Calculations on Hf2WPt in Cmmm, No. 65 with DFT-PBEsol yield a mean density of states in a window of roughly ±0.4 eV centred on EF of 0.648 states/eV per atom, a polycrystalline shear modulus in the Voigt-Reuss-Hill approximation of 70.65 GPa, a Young's modulus (Voigt–Reuss–Hill average) of 189.1 GPa, a VRH Poisson's ratio of 0.339, a polycrystalline P-wave velocity of 4.099 km/s and a transverse wave speed cT in a polycrystalline solid of 2.025 km/s.
With PET-OMat-S (machine-learned potential), we obtain for a neutral magnesium-on-selenium antisite defect (Mg_Se) (site 2 of 2) in MgZn5Se2Te4 in P3m1, No. 156 (36-atom cell, from the pure elements) a defect formation energy of 3.58 eV.
With DFT (r2SCAN), we obtain for Zr4MoW3Si4 in C2/m, No. 12 a mean separation ⟨d⟩ between molybdenum and its 8 closest neighbors of 2.688 Å and a mean separation ⟨d⟩ between tungsten and its 8 closest neighbors of 2.676 Å.
With MS-PBEl, we obtain for the (010) surface of PtSn2 in P21/c, No. 14 (13.1 Å film) an E_vac − EF of 4.10 eV.